Calculated properties

We ran DD-PBE0 on HSE06 geometries on F on O's site next to Ti on Hf's site in HfSiO4 [I41/amd] (charge -1, spin 1, about Cs symmetry, nucleus: F with 1 Si at 1.65 Å and 1 Hf at 2.24 Å, part of the defect, 2.75 Å from the atom with the most spin) and found that its isotropic ¹⁹F hyperfine coupling constant is 136 MHz, its ¹⁹F axial hyperfine parameter (A∥ − a_iso)/2 is 10.8 MHz and its Voronoi spin population of the atom is 0.033 electrons. When chd adsorbed on Rh(111) precovered with 1.9 (EtCp) per nm² (1.57 nm² cell, chd: 1,3-cyclohexadiene) is calculated with rev-vdW-DF2 (remark: this method missed its lab check on clean surfaces), the adsorbate binding energy (negative = attractive) is -2.06 eV. We ran B2GP-PLYP-D3(BJ)//ωB97X-D3(BJ) on YCl3(py) → YCl2(py) + Cl in the gas phase (py: pyridine) (remark: not checked against measurements) and found that its bond cleavage energy at 0 K is 5.29 eV. When Ag(C2H7NO)(H2O)+ + C2H7NO = Ag(C2H7NO)2+ + H2O (aqueous) (ligand, in any protonation state: ethanolamine) is calculated with PBE0-D3(BJ)/SMD//B3LYP-D4 with 12 explicit outer waters (remark: the same calculation in ωB97M-V/SMD missed its lab check; the method's mean absolute error on like measurements is 3.3 log units), the log10 K_assoc at T = 25 °C is 4.1.